Calculations on ramsdellite-type TiO2 with HSE06 (on a learned potential's structures, which DFT didn't relax again where its forces were small, with any size correction from that potential's own relaxations, and in HSE06's lattice) yield an O vacancy migration barrier for 3D diffusion (HSE06) of 1.12 eV.
Calculations on SnGaInO5 (Pnma) (ion: O, by: vacancy, directions: 3) with HSE06 (on a learned potential's structures, which DFT didn't relax again where its forces were small, with any size correction from that potential's own relaxations, and in HSE06's lattice) (remark: here with no correction for the supercell's size) yield an O vacancy migration barrier for 3D diffusion (HSE06) of 2.54 eV.
Calculations on ilmenite-type TiZnO3 with HSE06 (on a learned potential's structures, which DFT didn't relax again where its forces were small, with any size correction from that potential's own relaxations, and in HSE06's lattice) (remark: here with no correction for the supercell's size) yield an O vacancy migration barrier for 3D diffusion (HSE06) of 1.44 eV.
Calculations on cubic CaSiO3 perovskite (Pm-3m) (ion: O, by: vacancy, directions: 3) with a search for hops corrected in HSE06 (with a learned potential, which alone relaxed some or all structures) (remark: here with no correction for the supercell's size) yield an O vacancy migration barrier for 3D diffusion (HSE06) of 0.27 eV.
With HSE06 (on a learned potential's structures, which DFT didn't relax again where its forces were small, with any size correction from that potential's own relaxations, and in HSE06's lattice), we obtain for FeZnLuO4 (R3m) (remark: here with no correction for the supercell's size) an O vacancy migration barrier for 3D diffusion (HSE06) of 2.37 eV.
With HSE06 (on a learned potential's structures, which DFT didn't relax again where its forces were small, with any size correction from that potential's own relaxations, and in HSE06's lattice), we obtain for perovskite SnBaO3 an O vacancy migration barrier for 3D diffusion (HSE06) of 0.83 eV.
Calculations on TiV2O4 (Fd-3m) (ion: O, by: vacancy, directions: 3) with a search for hops corrected in HSE06 (with a learned potential, which alone relaxed some or all structures) yield an O vacancy migration barrier for 3D diffusion (HSE06) of 1.84 eV.
With HSE06 (on a learned potential's structures, which DFT didn't relax again where its forces were small, with any size correction from that potential's own relaxations, and in HSE06's lattice), we obtain for Ti6BaO13 (P-1) (remark: here with no correction for the supercell's size) an O vacancy migration barrier for 3D diffusion (HSE06) of 1.48 eV.
With a search for hops corrected in HSE06 (with a learned potential, which alone relaxed some or all structures), we obtain for Cr2ZnO4 (Fd-3m) (remark: here with no correction for the supercell's size) an O vacancy migration barrier for 3D diffusion (HSE06) of 1.96 eV.
With HSE06 (on a learned potential's structures, which DFT didn't relax again where its forces were small, with any size correction from that potential's own relaxations, and in HSE06's lattice), we obtain for LiNbO3-type SnZnO3 (R3c) (remark: here with no correction for the supercell's size) an O vacancy migration barrier for 3D diffusion (HSE06) of 0.95 eV.
Calculations on MoHfO4 (C2/m) with a search for hops corrected in HSE06 (with a learned potential, which alone relaxed some or all structures) (remark: here with no correction for the supercell's size) yield an O vacancy migration barrier for 3D diffusion (HSE06) of 1.42 eV.
Calculations on pyrochlore Ti2Gd2O7 with HSE06 (on a learned potential's structures, which DFT didn't relax again where its forces were small, with any size correction from that potential's own relaxations, and in HSE06's lattice) (remark: here with no correction for the supercell's size) yield an O vacancy migration barrier for 3D diffusion (HSE06) of 0.43 eV.